Calculated properties

β-Si3N4(0001) with 6.0 NH2 and 6.0 NH per nm², after Cl-for-NH2 exchange at 4.0 per nm², reaction NH2(surface) + HCl(g) → Cl(surface) + NH3(g), 1.50 nm² surface cell / r2SCAN+rVV10 (remark: not checked against measurements) / mean ΔE_rxn from zero up to this coverage: -0.42 eV / mean differential reaction energy over the coverage step from 2.0 per nm² to this coverage: -0.36 eV
C at the Ir(111)/TaN(0001) coincidence interface with N-terminated WC-type TaN, ground-state interstitial site, one solute per 1.02 nm² of interface, 16:13 surface-cell match, rotation angle 13.9°, TaN under 2.7% and 2.7% in-plane strain / r2SCAN (remark: not checked against measurements; an idealized interface, with no sites tried inside the TaN) / energy of the segregated solute minus that of the solute on an interstitial site in bulk Ir: -1.46 eV
[MoO2(O2)(OH)]⁻ dissolved in water, roughly trigonal bipyramidal, singlet, ligand bound by 2 O; ligand, in any protonation state: peroxide / B3LYP-D4/C-PCM with no outer waters / bond distance d(O–H) for the H with the most positive atomic charge: 0.971 Å / vibrational zero-point energy: 62.9 kJ/mol / CN_Mo: 5
silicon carbide (SiC) (space group P63mc), struck Si lattice atom, primary knock-on atom with 4 bonds to C on one of the crystallographically distinct 4H sites, supercell of 192 atoms at 0 K, launched in the [0.83 -1 0.17 -0.06] direction, 51° from head-on to a bonded atom, along a line missing the carbon atom 3.6 Å ahead by 0.6 Å / r2SCAN molecular dynamics (remark: not checked against measurements) / threshold displacement energy for any permanent damage: 49.1 eV / threshold displacement energy for Frenkel pair formation (not necessarily involving the struck atom): 49.1 eV
neutral Au atom interacting with a neutral Pb atom in vacuum, classical trajectories on the repulsive branch of the lowest potential curve found, at the stated c.m. energy / scalar-relativistic LDA (remark: not checked against measurements) / cross section for momentum transfer at an energy of 100 eV: 6.14 Å² / cross section for momentum transfer at an energy of 300 eV: 4.13 Å² / cross section for momentum transfer at an energy of 1000 eV: 2.44 Å² / cross section for momentum transfer at an energy of 3000 eV: 1.41 Å²
O-site N in amorphous Ga-Zn mixed oxide ([Ga]:[Zn] = 5:1), at an O site with original bond lengths of 1.81 and 1.84 Å (Ga–O) and 2.08 Å (Zn–O) / HISS (remark: a learned potential made the glass; not checked against measurements, and a related check on crystals missed; one site in one model) / energy of the oxygen vacancy filling reaction with half a molecule of N2 (defect charge 0 unfilled and -1 filled, Fermi level at the conduction band minimum, negative if favoured): -1.00 eV / energy of the oxygen vacancy filling reaction with half a molecule of N2 (defect charge +2 unfilled and -1 filled, Fermi level at the conduction band minimum, negative if favoured): -2.79 eV
hydroxylated β-Ga2O3(010) slab with initial terminal and bridging OH densities of 5.8 and 5.8 nm⁻², respectively, and Cl in place of 8.7 OH per nm², removal of one surface atom as GaCl3(g), 1.37 nm² surface cell / RPBE//r2SCAN+rVV10 (remark: not checked against measurements; a rebuilt layer, which a real surface needn't reach; an upper bound) / energy required for removal at the least strongly held site found, any ligands being taken from the surface: 0.15 eV
monoclinic hafnium oxide, substitutional Ti impurity at the Hf site, charge +1, spin 1/2, about C1 symmetry, nucleus: Hf with 7 O at 2.03 to 2.23 Å, 2.23 Å from the atom with the most spin / DD-PBE0 on HSE06 geometries (remark: hardly checked against measurements for such a metal; the isotropic part lacks core polarization) / Hf-177 isotropic HFCC: -13.7 MHz / ¹⁷⁷Hf anisotropic hyperfine parameter b (A∥ = a + 2b): -0.63 MHz